Calculated properties

C10H13NO [P21, monoclinic] by r2SCAN+rVV10 shifted to the HSE06 gap -> photon energy hν at the 1 per micron onset of direct absorption 4.93 eV, calculated offset of the absorption onset above the band gap 0.01 eV, photon energy hν at the 10 per micron onset of direct absorption 4.98 eV, 589 nm absorption coefficient due to k-conserving transitions 0.00 per μm, theoretical maximum power conversion efficiency of a 0.5 μm thick solar cell from direct absorption 0.0 %
SrLaZn2 [P4/mmm, tetragonal] by r²SCAN -> reflectance at a wavelength of 450 nm 61 %, reflectance at a wavelength of 550 nm 63 %, reflectance at a wavelength of 633 nm 61 %, reflectance at a wavelength of 650 nm 61 %